MgCdO2 (space group R-3m), Li on Mg's site; r2SCAN with HSE06 band edges; (0/1-) charge transition level above the VBM 0.70 eV; (0/1-) charge transition level below the CBM 2.23 eV
rhombohedral SbI₃ (space group R-3), (10-14) surface, terminated by half a layer of I, with SbI₂ beneath, from the bulk band edges; r2SCAN+rVV10; EA 3.88 eV
cristobalite-like GeSe₂ (space group I-42d), Br_{Se}, in the growth that favours it most; r2SCAN+rVV10 with HSE06 band edges (remark: further charges may be stable); defect formation energy at the valence band maximum (q = +1) 0.04 eV; defect formation energy at the valence band maximum (q = 0) 1.39 eV; defect formation energy at the valence band maximum (q = -1) 2.71 eV
Ag₂In₂Se₃S (space group C2), F_{Se}, site 2a at 0 0.76 0, in the growth that favours it most; r2SCAN+rVV10 with HSE06 band edges; formation energy ΔEf with the Fermi level at the center of the bandgap 1.08 eV